Computed values

Calculations on the (110) surface plane of LiScIrSb [F-43m, no. 216] (film thickness 6.8 Å) with DFT (PBEsol) yield an electron work function of 2.8 eV.

With DFT (PBEsol), we obtain for a (110) film of CaZnIn4 (about 13 Å thick (on the ordered crystal's own axes), with Li for the outermost Ca) an electron work function of 4.0 eV.

Calculations on the (110) surface plane of Au4Ag3Al [P4/mmm, no. 123] (film thickness 10.5 Å) with HSE06 hybrid DFT (remark: doubtful: it includes the strain energy of another functional's geometry) yield a surface energy γ of 0.9 J/m².

Calculations on Au_{Sb} in rhombohedral antimony [R-3m, no. 166] (6.25% Au doping) with optB88-vdW yield a density of states within about 0.4 eV of the Fermi energy of 0.398 states/eV per atom.

With r2SCAN meta-GGA, we obtain for the (010) surface plane of Ba4Sr2Ca3 [C2/m, no. 12] (film thickness 9.3 Å) an electron work function of 2.4 eV.

With AK13, we obtain for Na_{Ge} in GST124 [R3m, no. 160] (1 out of 7) a theoretical highest occupied to lowest unoccupied eigenvalue gap of 0.000 eV.

Calculations on a (10-10) film of CaAg2In (about 8 Å thick (on the ordered crystal's own axes), with Cd for the outermost Ag) with r2SCAN meta-GGA yield a density of states within about 0.2 eV of the Fermi energy of 0.464 states/eV per atom.

Calculations on CaSn2Bi2 [Cmcm, no. 63] with HSE06 hybrid DFT yield a theoretical band gap of 0.0 eV.